Simulation summary

When BaCo6Ga12 in R-3m is calculated with r2SCAN, the modulus of the cobalt nuclear quadrupole coupling e²Qq/h is 6.59 MHz and the highest nuclear quadrupole resonance frequency of cobalt is 1.35 MHz.
When triclinic C20H44N4NiO4P2S4 in P-1 is calculated with r2SCAN+rVV10 shifted to the HSE06 gap, the long-wavelength refractive index is 1.63, the electronic dielectric constant is 2.64, the RI at 589 nm is 1.65, the Δn (long-wavelength limit) is 0.145, the birefringence at 589 nm is 0.163 and the νd is 40.
When orthorhombic MgInSn2 in Cmcm is calculated with r2SCAN, the density of states at the Fermi energy including spin-orbit interaction is 0.42 per eV per atom.
When trigonal LiAgTcCl6 in P-31c is calculated with r2SCAN, the distance to the convex hull is 2 meV atom⁻¹, the crystal binding energy relative to isolated atoms is 3.24 eV per atom and the mass density is 3.51 g/cc.
When trigonal CsOs(PO4)2 in P-3 is calculated with r2SCAN shifted to the HSE06 gap, the long-wavelength refractive index is 1.87, the electronic dielectric constant is 3.50, the RI at 589 nm is 1.99, the Δn (long-wavelength limit) is 0.047, the birefringence at 589 nm is 0.144 and the photon energy at which the direct absorption coefficient reaches 1 μm⁻¹ is 2.45 eV.
We ran r2SCAN on tetragonal La2PdAu3Ge4 in P4mm and found that its La 5d contribution to N(EF) in states per eV per La atom is 0.52, its La 4f contribution to N(EF) in states per eV per La atom is 0.11, its Pd 4d contribution to N(EF) in states per eV per Pd atom is 0.21, its Au 5d contribution to N(EF) in states per eV per Au atom is 0.12, its Ge 4s contribution to N(EF) in states per eV per Ge atom is 0.058 and its Ge 4p contribution to N(EF) in states per eV per Ge atom is 0.37.
When C13H13NOS in Pc is calculated with r2SCAN+rVV10, the 2p orbital population per N atom (occupied states) is 4.1, the N 2p-band center vs. VBM (occupied states) is -5.94 eV, the 3p orbital population per S atom (occupied states) is 4.0 and the S 3p-band center vs. VBM (occupied states) is -2.15 eV.
When BaRhTaO6 in P312 is calculated with r2SCAN, the valence-band hole effective mass within the ab plane is 3.2 m₀.
When hexagonal Zr3NiPt2Zn3 in P-62m is calculated with r2SCAN, the DOS at the Fermi level is 0.60 per eV per atom.
We ran r2SCAN+rVV10 on tetragonal La2InBi4 in P-4m2 and found that its modulus of the indium nuclear quadrupole coupling e²Qq/h is 52.6 MHz and its highest nuclear quadrupole resonance frequency of indium is 8.77 MHz.
We ran r2SCAN+rVV10 on monoclinic KLiPbSe2 in C2/m and found that its valence band DOS mass is 4.5 m₀, its hole effective density of states (Nv) at room temperature is 2.4e+20 per cm³ and its energy separation between the two highest valence bands is 0.07 eV.
When Ti8Au2C3N3 in P-3m1 is calculated with r2SCAN, the absorptive part of the interband relative permittivity at 3 eV is 12 and the absorptive part of the interband relative permittivity at 5 eV is 9.1.